{"formula": "Cu2Se", "sg": "P4212", "xc": "r2SCAN", "density of states at the Fermi level [per eV per atom]": 0.015}
{"formula": "AgAu₂Zn₈", "sg": "Immm, orthorhombic", "xc": "r2SCAN", "density of states at the Fermi level [per eV per atom]": 0.22}
{"formula": "Lu₅In₃O", "sg": "I4/mcm, tetragonal", "xc": "r2SCAN", "density of states at the Fermi level [per eV per atom]": 0.24}
{"formula": "CaHf₃TiSe₈", "sg": "R-3m, rhombohedral", "xc": "r2SCAN+rVV10", "density of states at the Fermi level [per eV per atom]": 0.22}
{"formula": "ReB2-type ruthenium diboride", "xc": "r2SCAN", "density of states at the Fermi level [per eV per atom]": 0.35}
{"formula": "CoBiSb", "sg": "Pmn2₁, orthorhombic", "xc": "r2SCAN", "density of states at the Fermi level [per eV per atom]": 0.33}
{"formula": "VRuRh", "sg": "P6₃/mmc, hexagonal", "xc": "r2SCAN", "density of states at the Fermi level [per eV per atom]": 0.57}
{"formula": "Au₅Zn₂In", "sg": "Cmmm, orthorhombic", "xc": "r2SCAN", "density of states at the Fermi level [per eV per atom]": 0.22}
{"formula": "EuWF₆", "sg": "C2/m, monoclinic", "xc": "r2SCAN+U", "density of states at the Fermi level [per eV per atom]": 0.78}
{"formula": "YMg6Al", "sg": "Amm2", "xc": "r2SCAN", "density of states at the Fermi level [per eV per atom]": 0.53}
{"formula": "Y6PdAl2", "sg": "P42/mnm", "xc": "r2SCAN", "density of states at the Fermi level [per eV per atom]": 0.77}
{"formula": "Rb₄NaCe₃Se₈", "sg": "R-3m, rhombohedral", "xc": "r2SCAN+rVV10", "density of states at the Fermi level [per eV per atom]": 0.93}
{"formula": "Ag₂Zn₄Al₅", "sg": "Pbam, orthorhombic", "xc": "r2SCAN", "density of states at the Fermi level [per eV per atom]": 0.27}
{"formula": "magnesium plumbide", "sg": "Pnma, orthorhombic", "xc": "r2SCAN", "density of states at the Fermi level [per eV per atom]": 0.23}
{"formula": "Ca₂MgSn₈", "sg": "P4/mmm, tetragonal", "xc": "r2SCAN", "density of states at the Fermi level [per eV per atom]": 0.41}
{"formula": "Ca₂Rh₄InGe₃", "sg": "P-4m2, tetragonal", "xc": "r2SCAN", "density of states at the Fermi level [per eV per atom]": 0.42}